Simulation summary

Zr2HfScP4 in P2/m, #10
functional: r2SCAN
field gradient Vzz (Sc): -0.25 ×10²¹ V/m²
field gradient's asymmetry (Sc): 0.41
quadrupole coupling size (Sc): 1.34 MHz
highest NQR line (Sc): 0.282 MHz
field gradient Vzz (Hf): -2.49 ×10²¹ V/m²
field gradient's asymmetry (Hf): 0.34

Al3Ag3Sr in P21/m, #11
functional: r2SCAN
unscreened plasma energy of free electrons: 3.82 eV
least unscreened plasma energy over polarisations: 3.24 eV
lowest plasmon: 10.91 eV
plasmonic quality −ε1/ε2 at 633 nm: 0.44
sunlight absorbed by an opaque piece: 32 %
daylight through a 10 nm film: 21 %

PdSrO3 in Cmcm, #63
functional: r2SCAN
calculated least direct gap: 0.87 eV

fergusonite dysprosium niobate
functional: r2SCAN
electron mass (at 6° from c): 1.1 m_e
electron mass (at 6° from the normal to the bc plane): 1.9 m_e
electron mass (along b): 4.5 m_e